cubic AlRu (Pm-3m) (shear plane (110), shear direction [001], constant isotropic confining pressure 8 GPa, all other stresses relaxed, stress and strain zeroed after pressurization) was studied in r2SCAN (remark: run without spin, though a magnetic state lies lower at the highest stress), where its shear component of the Cauchy stress at an imposed shear strain of 1.4% equals 2.08 GPa, its shear component of the Cauchy stress at an imposed shear strain of 3.5% equals 5.16 GPa, its shear component of the Cauchy stress at an imposed shear strain of 7% equals 10.0 GPa, its shear component of the Cauchy stress at an imposed shear strain of 10.5% equals 14.3 GPa, its shear component of the Cauchy stress at an imposed shear strain of 14% equals 17.6 GPa and its shear component of the Cauchy stress at an imposed shear strain of 17.5% equals 19.9 GPa.